DFT results

compound; space group; functional; surface energy [J/m²]
CaAg10Zn2(010) slab; Fmmm, No. 69; r2SCAN meta-GGA; 1.0